Calculated properties

cadmium beryllium telluride CdBeTe2 (space group I-42d), (101) slab, terminated by a half layer of Te over Cd, from the bulk band edges
functional: HSE
EA: 2.51 eV

Ba5Er2Al2ZrO13 (0001) surface (space group P63/mmc), terminated by BaO over Al, from the bulk band edges
functional: HSE
remark: 4f levels left out
EA: 1.96 eV

zircon-type YVO4 (110) surface, terminated by 2 O over YV, from the bulk band edges
functional: r²SCAN
EA: 4.80 eV

vacancy-ordered double perovskite Cs2PtCl6 (110) surface (space group Fm-3m), terminated by 2 Cl over Cs2PtCl2, from the bulk band edges
functional: HSE
EA: 4.75 eV